HSE06 run on GeIrSe in P2_1, Ir-site vacancy (VIr), site 2a: 0.28 0.64 0.04 (remark: further charges may be stable) finished: transition level ε(+1/−1) measured from the VBM = 0.79 eV, transition level ε(+1/−1) measured down from the CBM = 0.56 eV
HSE06 run on rutile SnO2 in P42/mnm, vacancy of O next to a vacancy of Sn (remark: the host may rearrange around v_O–v_Sn(+1); v_O–v_Sn can rearrange into a lower defect) finished: transition level ε(+1/−1) measured from the VBM = 1.65 eV, transition level ε(+1/−1) measured down from the CBM = 1.19 eV